Simulation summary

Task: estimate the hybrid DFT (HSE06) result for the point defect Sr_Ga in wurtzite GaN (in the q = -1 charge state) (remark: from a small supercell, whose images affect the defect strongly).
Answer: distance from Sr to N (the 3 nearest N) 2.29 Å, stretching force constant between Sr and N (the 3 nearest N) 9.1 eV/Å², distance from Sr to N (the 4th nearest N) 2.33 Å and stretching force constant between Sr and N (the 4th nearest N) 7.8 eV/Å²